{"formula": "rhombohedral B13C2", "case": "neutral point defect Vac_B (next to 2 C), C-rich limit, 30-atom supercell", "xc": "GGA-PBEsol", "remark": "doubtful: it includes the strain energy of another functional's geometry", "formation energy [eV]": 0.92}